Compound; Space group; Theory; Remark; Enthalpy of formation [eV/atom]
SnWTe4; P-6m2, no. 187; r2SCAN; doubtful: it includes the strain energy of another functional's geometry; 0.05